{"compound": "C3H5N9", "space_group": "P-1, triclinic", "method": "r²SCAN+rVV10", "electron effective mass along a direction 2° from [100] [m_0]": 1.5, "electron effective mass at 6° from the normal to the ac plane [m_0]": 4.7, "electron effective mass at 3° from the normal to the ab plane [m_0]": 11}